Simulation summary

Within r²SCAN+rVV10, a hexagonal Sr(0001)/cubic BAs(110) stack (remark: this method failed a lab check: work of separation) is found to have a work of separation of 1.64 J/m².